dehydrated a-SiO2 (1.4 free OH nm⁻², strained and exposed Si), reaction GeH4 → GeH3* + H* (with the H going to the surface's O, opening one of the surface's Si-O bonds), surface cell area 1.45 nm² by rev-vdW-DF2//r2SCAN+rVV10 (remark: r2SCAN+rVV10 missed its lab check on barriers; one patch of a glass that a learned potential made; the slab has a lower form) → activation energy from the adsorbed state 1.21 eV, ETS relative to the separated reactants 0.93 eV
H-covered Si(001)-2×1, reaction SnH4(g) + H* → SnH3* + H2(g) (exchange with a surface group; the molecule's Sn atom gives one of its own H atoms to the leaving group, and takes the surface's) at a surface Si atom, 2.36 nm² cell by r2SCAN+rVV10 (remark: not checked against measurements) → activation barrier relative to the adsorbed state 2.04 eV, ETS relative to separated reactants 1.81 eV, reverse reaction barrier relative to the adsorbed product state 2.31 eV, energetic span of the reaction path, desorption included (largest rise from any state to a later one) 2.04 eV
Si0.5Ge0.5(001)-(2×1):H, with the reaction site excluded from the H coverage, reaction Cl* + H* → HCl(g) (recombinative desorption) at neighbouring atoms of two dimers in one row (Si-Cl and Si-H), 2.46 nm² supercell by RPBE//r2SCAN+rVV10 (remark: r2SCAN+rVV10 missed its lab check on barriers; one random arrangement of the alloy) → ΔE‡ 2.78 eV, reverse reaction barrier relative to the adsorbed product state -0.04 eV, energetic span of the reaction path, desorption included (largest rise from any state to a later one) 2.81 eV